Computed values

Task: estimate the PET-OMat-S (machine-learned potential) result for AlGaS₂Te (Imm2) (m/n superlattice, m = 1, n = 1).
Answer: V/N 26.6 Å³ per atom

Q: What does MACE-MPA-0 (machine-learned potential) give for FePdNi₂ (P4/mmm)?
A: The V/N is 12.5 Å³ per atom.

Q: What does rev-vdW-DF2 give for CsCl-type PdAl?
A: The V/N is 14.5 Å³ per atom.

Q: What does HSE give for Ta2NiRh (P2/m) (2 + 2 superlattice)?
A: The V/N is 14.9 Å³ per atom.

Task: estimate the SevenNet-l3i5 (machine-learned potential) result for Ni₈N (Fm3̄m).
Answer: V/N 10.4 Å³ per atom

Task: estimate the PET-MAD-S 1.6 (machine-learned potential) result for LaCuAuGaGe (P4̄m2) (m/n superlattice, m = 2, n = 2).
Answer: V/N 19.4 Å³ per atom

Q: What does GGA-PBEsol give for NbMoIr₂Co₄ (C2) (m/n superlattice, m = 2, n = 2)?
A: The V/N is 12.5 Å³ per atom.

Task: estimate the PET-OMat-S (machine-learned potential) result for Mn₄Fe₂Pb₃Ge₃ (Pmmm) (m/n superlattice, m = 1, n = 1).
Answer: V/N 17.4 Å³ per atom